1. a-Mg0.8Ta0.2O1.3/Si: r²SCAN with hybrid band edges (remark: a learned potential made the glass; this method failed its lab check) electron barrier 1.52 eV, hole barrier 3.501 eV
2. ScRe2/Ge(111) contact: r²SCAN with HSE06 band edges (remark: this method failed its lab check) electron barrier 0.50 eV, hole barrier 0.15 eV
3. Hf2Au on Ge(001): r²SCAN with HSE06 band edges (remark: this method failed its lab check) electron barrier 0.57 eV, hole barrier 0.08 eV
4. Pmmn Ag3Sn(001)/Fddd Sc2S3(001) interface: r²SCAN+rVV10 with HSE06 band edges (remark: this method failed a lab check: a barrier's change between two metals on one substrate) electron barrier 0.28 eV, hole barrier 1.66 eV